Computed values

1. amorphous Si72Ca17Al11 oxynitride with 59% N: r²SCAN+rVV10 (remark: a learned potential made the glass) k$_{min}$(300 K) in the Cahill-Pohl model 1.4 W/(m·K), high-temperature k$_{min}$ from the Cahill model 1.9 W/(m·K), longitudinal acoustic (LA) sound velocity v$_{LA}$ 8.18 km s⁻¹, shear-wave velocity V$_S$ 4.64 km s⁻¹
2. TaBiO$_x$ glass (Ta:Bi = 57:43): r²SCAN+rVV10 (remark: a learned potential made the glass) k$_{min}$(300 K) in the Cahill-Pohl model 0.61 W/(m·K), high-temperature k$_{min}$ from the Cahill model 0.64 W/(m·K), longitudinal acoustic (LA) sound velocity v$_{LA}$ 3.26 km s⁻¹, shear-wave velocity V$_S$ 1.82 km s⁻¹